Computed values

La₃PdAl₃Si₂ (P31m, No. 157), Cu_Si defect, site fraction 1/12 / optB86b-vdW / near-Fermi-level density of states (DOS, window half-width ≈ 0.4 eV) 0.516 states/eV per atom